Calculated properties

Q: What does PBEsol ΔSCF on r2SCAN+rVV10 geometries give for an I atom (in I3Si; bonded to Si, and to Hf of the surface) of reacted SiI4 (split into I3Si (on Hf and O) and I (on Hf)) on surface-hydroxylated m-HfO2(-111) (2.3 OH_t and 2.3 OH_br per nm²) (adsorbed at an areal density of 0.76/nm²) (remark: not checked against measurements; other products may be lower)?
A: The I 3d5/2 XPS chemical shift referenced to the I atom bonded to Si in the free SiI4 molecule is -0.87 eV.

Q: What does r2SCAN+rVV10 + harmonic transition-state theory on rescaled r2SCAN geometries and vibrations give for migration of the F interstitial in cubic nickel disilicide in #225 (p(HF) = p(H2) = 1 bar, assuming a dilute solution and no compound formation) (remark: not checked against measurements)?
A: The log₁₀[Φ/(atoms m⁻¹ s⁻¹)] at 100 °C is -27.0, the log₁₀[Φ/(atoms m⁻¹ s⁻¹)] at 400 °C is -6.9 and the log₁₀[Φ/(atoms m⁻¹ s⁻¹)] at 800 °C is 2.6.

Task: estimate the r2SCAN molecular dynamics result for a recoiling Si atom in Si2N2O (sinoite structure, axes c < b < a, bonded to 3 N and 1 O, 200-atom cell at 0 K, kicked about 3° off [010], 31° from pointing at a bonded neighbour, on a line that passes 0.9 Å from the N atom 1.5 Å ahead, one trajectory after a recoil of 51.4 eV).
Answer: E_pot(t = 36.39 fs) − E_pot(perfect crystal) 31.10 eV, E_pot(t = 55.87 fs) − E_pot(perfect crystal) 35.07 eV, E_pot(t = 83.44 fs) − E_pot(perfect crystal) 38.60 eV, E_pot(t = 124.99 fs) − E_pot(perfect crystal) 34.04 eV, E_pot(t = 186.59 fs) − E_pot(perfect crystal) 28.25 eV and E_pot(t = 275.96 fs) − E_pot(perfect crystal) 26.43 eV

Task: estimate the LAK on r2SCAN geometries result for an O atom (neighbours Zn at 1.91 Å (which has 5 O), Zn at 1.93 Å (5 O), Zn at 1.95 Å (5 O), Ga at 2.08 Å (5 O); 3.65 Å from the defect) at an O vacancy holding one H (charge +1; as H on metal; the missing O was bonded to 2 In and 2 Zn; nearest metals Zn at 2.0 Å, In at 2.1 Å, In at 2.1 Å, Ga at 3.7 Å and Ga at 3.7 Å) in amorphous In-Ga-Zn oxide (In:Ga:Zn = 5:1:6) (remark: such values missed their lab check; a learned potential made the glass; includes a lasting rearrangement of the glass).
Answer: ¹⁷O C_Q -2.32 MHz and η (EFG) 0.47

Task: estimate the r²SCAN result for interstitial F in non-crystalline Ga-Zn oxide of metal ratio Ga:Zn = 1:2 (fluoride-type F with three Zn nearest neighbors (2.06, 2.12, 2.12 Å), defect in the -1 state) (remark: a learned potential made the glass).
Answer: harmonic wavenumber of the highest localised defect vibration (host immobilised) 341 cm-1 and QTAIM charge of that F atom -0.80 e

Task: estimate the transition-state theory on rev-vdW-DF2//r2SCAN+rVV10 result for the ligand transfer O* + CCl4 → O-CCl3* + Cl*, which hands Cl to a top Ni atom (originally bonded to 5 O) on bare NiO(100) (1.38 nm² cell) (remark: not checked against measurements; a spin crossing wasn't calculated; its electronic state is in doubt; other bonds change too).
Answer: lg(r/s⁻¹) per free surface site at 150 °C, starting from the gas at a pressure of 1 Torr 3.6, lg(r/s⁻¹) per free surface site at 250 °C, starting from the gas at a pressure of 1 Torr 3.5, lg(r/s⁻¹) per free surface site at 350 °C, starting from the gas at a pressure of 1 Torr 3.4, log10 of the first-order rate constant in s⁻¹ for barrier crossing from an intermediate at 150 °C -4.3, log10 of the first-order rate constant in s⁻¹ for barrier crossing from an intermediate at 250 °C -0.9 and log10 of the first-order rate constant in s⁻¹ for barrier crossing from an intermediate at 350 °C 1.4

Task: estimate the HSE06 (relaxed in HSE06) + transition-state theory with r2SCAN prefactors result for hydrogen interstitial (H_i) in a-In-Ga-Zn-O with In:Ga:Zn = 1:1:2 (162-atom supercell, sample 8) (remark: a learned potential made the glass; the activation energy is too high, to judge by measurements).
Answer: log D0 (base 10, D0 in cm²/s) from the Arrhenius relation D = D0 exp(-Ea/kT), q = +1, 100 to 400 °C -1.9

Q: What does harmonic transition-state theory on RPBE//rev-vdW-DF2 give for the reaction Ir(MeCp)(chd)* → Ir(chd)* + (MeCp)* on Ir(211) precovered with 7.7 O per nm² (1.82 nm² cell, chd: 1,3-cyclohexadiene) (remark: an adsorbate's ring lies on the surface, and has nearly left its metal; an adsorbed state may be short-lived; may be too fast, as any rise to the separated fragments isn't counted; the reactant is unbound in this method, so this means little)?
A: The log10 of the forward rate constant in s⁻¹ at 200 °C is 12.1, the log10 of the forward rate constant in s⁻¹ at 300 °C is 12.1 and the log10 of the forward rate constant in s⁻¹ at 400 °C is 12.2.

Q: What does r²SCAN give for an In atom (bonded to 6 O; to 5 O without the defect; 2.52 Å from the defect) at interstitial H (charge -1; as a hydroxyl; nearest metals Zn at 2.2 Å, In at 2.5 Å, Zn at 2.5 Å, Zn at 2.6 Å and Zn at 2.7 Å) in amorphous oxide of In and Zn in the atomic ratio 1:2 (remark: not checked against measurements; a learned potential made the glass; it may ionize in a larger cell; metals trap two of the electrons, and in HSE06 such forms are almost never as stable as charge +1; includes a lasting rearrangement of the glass; without the cell's charged background, about 0.2 eV higher per unit of positive charge; with the core hole its sign may differ)?
A: The In 1s binding energy shift in the initial-state approximation, relative to the In mean in the pristine film is -0.29 eV and the initial-state In 1s core-level binding energy shift relative to the same atom in the defect-free structure is -0.54 eV.

Task: estimate the RPBE result for the Σ3 (111)[1-10] symmetric tilt grain boundary in L12 Al3Sc (40-site bicrystal, 5.8 Å wide at its narrowest, GBs every 12 Å, 450 eV basis cutoff, strained along the GB normal at 0 K with lateral lattice constants fixed, ε = 0 at the pristine bicrystal length, positive = tensile).
Answer: stress along the loading direction at 0% strain 0.1 GPa, stress along the loading direction at 3% strain 4.4 GPa, stress along the loading direction at 6% strain 7.7 GPa, stress along the loading direction at 9% strain 9.9 GPa, stress along the loading direction at 12% strain 11.1 GPa and stress along the loading direction at 15% strain 11.8 GPa

Task: estimate the HSE06 result for interstitial O near the interface of amorphous Al2O3 on amorphous InGaZn4O7 (6.7 Å into the amorphous InGaZn4O7 from interface 1, bonded to 2 O at charge +2, bonded to 1 Ga + 1 In + 2 Zn at charge -2) (remark: one site in one model).
Answer: net spin magnetic moment in charge state +1 1 Bohr magnetons, shortest bond distance from the O atom, to a neighboring O, charge state +1 1.310 Å, IAO charge of the O atom, charge state +1 -0.25 e and largest local magnetic moment by Hirshfeld analysis, on O, charge state +1 0.54 Bohr magnetons

Task: estimate the binary-encounter-Bethe (BEB) theory on G0W0 levels//ωB97X-D3(BJ) result for gaseous AlPhCl (name: chloro(phenyl)aluminium) (remark: this method missed its lab check).
Answer: maximum total electron-impact ionization cross section 20.8 Å²

Q: What does HSE06 ΔSCF on r2SCAN+rVV10 geometries give for a C atom (bonded to H, N and C; one of 2 alike) of intact adsorbed pyridine on hydroxylated (001) face of anatase-phase TiO2 bearing 4.7 terminal OH groups per square nanometer (adsorbed at an areal density of 0.78/nm²) (remark: not checked against measurements; the real surface's full reconstruction is left out)?
A: The ΔEB(C 1s) vs. C bonded to H, N and C in gas-phase pyridine is -0.06 eV.

Q: What does rev-vdW-DF2 give for SiHI2 adsorbed on Ru/Si-terminated CsCl-type RuSi(110) precovered with 3.1 PF3 per nm² (A = 0.97 nm²)?
A: The shortest I-Ru distance (adsorbate I, surface Ru) is 2.80 Å, the shortest Si-Ru distance (adsorbate Si, surface Ru) is 2.38 Å, the longest I-Si bond length in the adsorbate is 2.62 Å and the Si–H bond length in the adsorbate is 1.49 Å.

Q: What does HSE06 on r2SCAN geometries give for a Zn atom (bonded to 4 O; 3.97 Å from the defect) at an O vacancy holding one H (charge -1; as H on metal; the missing O was bonded to 1 In, 2 Ga and 1 Zn; nearest metals Zn at 1.6 Å, Ga at 2.0 Å, Ga at 2.1 Å, In at 2.5 Å and Ga at 2.9 Å) in amorphous mixed oxide of indium, gallium and zinc in the atomic proportions 2:3:1 (remark: such values missed their lab check; a learned potential made the glass; it may ionize in a larger cell; metals trap two of the electrons, and in HSE06 such forms are almost never as stable as charge +1)?
A: The C_Q (e²qQ/h) of ⁶⁷Zn is 26.0 MHz.

Q: What does r²SCAN give for an O atom (bonded to 2 In and 1 Ga; 3.56 Å from the defect) at an O vacancy holding one H (charge +1; as H on metal; the missing O was bonded to 3 In and 1 Ga; nearest metals In at 2.2 Å, In at 2.2 Å, In at 2.2 Å, Ga at 2.3 Å and Ga at 4.0 Å) in amorphous oxide of In and Ga in the atomic ratio 2:1 (remark: such values missed their lab check; a learned potential made the glass)?
A: The ¹⁷O C_Q is 4.96 MHz and the η (EFG) is 0.70.